{"formula": "cubic CaAuCu4", "sg": "F-43m", "xc": "HISS+SOC", "computed band gap [eV]": 0.00}
{"formula": "cubic Y2GaAg", "sg": "Fm-3m", "xc": "DFT-PBEsol", "density of states within about 0.2 eV of the Fermi level [states/eV per atom]": 0.839, "mean Fermi velocity [10⁵ m/s]": 2.389, "Drude plasma energy (mean over directions) [eV]": 2.705, "resistivity times mean free path, ρλ (mean over directions) [10⁻¹⁶ Ω m²]": 21.05}